Computed values

unsupported 7-cation-layer HfO2 (101) slab cleaved from the centrosymmetric orthorhombic Pbcn phase, pristine surface, indexed using lattice parameters 4.9, 5.7 and 5.2 Å
functional: HSE06 on r2SCAN+rVV10 geometries
remark: not checked against measurements
surface energy (mean of both faces): 1.65 J/m^2
energy with respect to the bulk monoclinic (P21/c) phase: 664.5 meV per cation
energy of the parent bulk crystal relative to the bulk monoclinic (P21/c) phase: 65.5 meV per cation
abs(E_vac(top face) − E_vac(bottom face)): 0.33 eV